DFT results

- tetragonal CsAmTe4 [P4/nbm, #125]: r2SCAN+rVV10 occupied Te 5s band center relative to the Fermi level -10.78 eV, number of 5p electrons per tellurium atom in filled states 4.3, occupied Te 5p band center relative to the Fermi level -2.29 eV
- tetragonal K4La6OsI14 [P4/mnc, #128]: r2SCAN+rVV10 occupied Os 5d band center relative to the Fermi level -2.41 eV, number of 5p electrons per iodine atom in filled states 5.4, occupied I 5p band center relative to the Fermi level -4.21 eV
- trigonal Y3GeS2 [P-3m1, #164]: r2SCAN occupied S 3p band center relative to the Fermi level -5.18 eV
- monoclinic La6BiSb2As3 [C2/m, #12]: r2SCAN+rVV10 occupied Bi 6p band center relative to the Fermi level -1.42 eV, number of 5s electrons per antimony atom in filled states 1.5, occupied Sb 5s band center relative to the Fermi level -8.36 eV, number of 5p electrons per antimony atom in filled states 3.8, occupied Sb 5p band center relative to the Fermi level -1.53 eV, number of 4s electrons per arsenic atom in filled states 1.5
- La8As3Se4 [C2/m]: r2SCAN+rVV10 occupied As 4p band center relative to the Fermi level -2.59 eV, number of 4p electrons per selenium atom in filled states 4.4, occupied Se 4p band center relative to the Fermi level -4.27 eV
- trigonal AgSb4Te7 [P-3m1, #164]: r2SCAN+rVV10 occupied Te 5s band center relative to the Fermi level -11.19 eV, number of 5p electrons per tellurium atom in filled states 4.3, occupied Te 5p band center relative to the Fermi level -2.73 eV
- RbPdPu2S4 [Cmcm]: r2SCAN occupied Pu 5f band center relative to the Fermi level -1.01 eV, number of 3p electrons per sulfur atom in filled states 4.6, occupied S 3p band center relative to the Fermi level -3.29 eV
- tetragonal ThPS [P4/nmm, #129]: r2SCAN occupied S 3p band center relative to the Fermi level -4.54 eV
- monoclinic TiSnS4 [C2/m, #12]: r2SCAN+rVV10 occupied S 3p band center relative to the Fermi level -2.52 eV
- orthorhombic Sr2MnGaTe5 [Cmc21, #36]: r2SCAN+rVV10 occupied Te 5s band center relative to the Fermi level -10.67 eV, number of 5p electrons per tellurium atom in filled states 4.8, occupied Te 5p band center relative to the Fermi level -2.11 eV
- trigonal SrLaTe2 [P-3m1, #164]: r2SCAN+rVV10 occupied Te 5p band center relative to the Fermi level -3.66 eV
- monoclinic PtSbS4 [C2/m, #12]: r2SCAN+rVV10 occupied S 3p band center relative to the Fermi level -4.14 eV
- Y5BiSb4 [Immm]: r2SCAN+rVV10 occupied Sb 5s band center relative to the Fermi level -9.16 eV, number of 5p electrons per antimony atom in filled states 3.9, occupied Sb 5p band center relative to the Fermi level -2.30 eV
- tetragonal Ca3LaTe4 [I4/mmm, #139]: r2SCAN+rVV10 occupied Te 5p band center relative to the Fermi level -3.87 eV
- TlTe [I4/mcm]: r2SCAN+rVV10 occupied Te 5p band center relative to the Fermi level -2.19 eV
- orthorhombic BaAcMnS4 [Cmcm, #63]: r2SCAN occupied Ac 5f band center relative to the Fermi level -2.64 eV, number of 3p electrons per sulfur atom in filled states 4.9, occupied S 3p band center relative to the Fermi level -2.70 eV